[HSE06] ordered WSi₀.₇₅Ge₀.₂₅ in #12: electronic DOS in a window of about ±0.2 eV centered on the Fermi energy = 0.441 states/eV per atom
[MACE-MPA-0 (machine-learned potential)] Ru₇Ir in #42 (remark: without LO-TO splitting): highest optical phonon frequency at Γ = 217 cm⁻¹
[r2SCAN] InBiO₄ in #65, -1.5% biaxial strain in the (001) plane: calculated band gap = 0.00 eV
[HSE06] MoAu₃ in #166, on the lattice of MoPd3: electronic DOS in a window of about ±0.2 eV centered on the Fermi energy = 0.483 states/eV per atom, avg. Fermi velocity vF = 6.904 10⁵ m/s
[MS-B86bl] Cu3Si in I4/mmm: calculated band gap = 0.00 eV
[PBEsol] CsNO₂ in #38: volume per atom = 19.9 Å3/atom
[PBEsol] HfGeO₄ in #65: polycrystalline shear wave velocity = 3.794 km/s, Debye temperature from elastic constants = 566.3 K
[mBEEF] HfScB₄ in #191: E_f = -0.94 eV/atom